Task: estimate the PBE0@PBE result for the (001) surface of HfMoN2O2 [C2/m] (13.0 Å film).
Answer: EA 4.99 eV

Q: What does HSE06 hybrid DFT give for a two-dimensional structure of Sb2Te3 [R-3m] (1L)?
A: The EA is 4.06 eV.

Q: What does r²SCAN+D3(BJ) give for a sheet of ZrNCl [R-3m] (1 layer)?
A: The EA is 4.71 eV.

Task: estimate the r²SCAN+D3(BJ) result for the (11-20) surface plane of ordered ZnSe0.2Te0.8 [R3m] (8.5 Å thick film).
Answer: EA 3.31 eV

Q: What does HSE06@PBE give for the (11-20) surface plane of ordered Hg0.5Zn0.5S [P3m1] (6.0 Å thick film)?
A: The EA is 4.01 eV.

Q: What does r²SCAN+D3(BJ) give for a two-dimensional structure of rhombohedral Bi2Se3 [R-3m] (1L)?
A: The EA is 4.97 eV.

Q: What does DFT (PBE) give for the (100) surface plane of ordered Sn0.5Ge0.5O2 [P-421m] (7.0 Å thick film)?
A: The EA is 6.33 eV.

Task: estimate the DFT (PBE) result for the (11-20) surface plane of ScZnInO4 [R3m] (5.2 Å thick film).
Answer: EA 3.71 eV

Q: What does HSE06@PBE give for the (0001) surface plane of CaMg2Sb2 [P-3m1] (7.5 Å thick film)?
A: The EA is 2.10 eV.

Q: What does DFT (PBE) give for a thin film exposing the (11-20) face of ordered Cd0.5Zn0.5S (about 8 Å thick, orientation given in the ordered crystal's axes, with selenium in place of the outermost sulfur)?
A: The EA is 3.85 eV.

Task: estimate the DFT (PBE) result for a two-dimensional structure of Au2WS4 [P-42m] (3 layers thick).
Answer: EA 4.15 eV

Q: What does revPBE+D3(BJ) give for the (11-20) surface plane of ordered Mg0.5Zn0.5S0.5Se0.5 [P3m1] (6.0 Å thick film)?
A: The EA is 3.22 eV.